DFT results

At the r²SCAN with HSE06 band edges level, dicalcium plumbide (Pnma) shows a Fermi-level limit for hole doping measured upward from the top of the valence band of -1.17 eV and an n-type pinning energy below the conduction band minimum of -0.56 eV.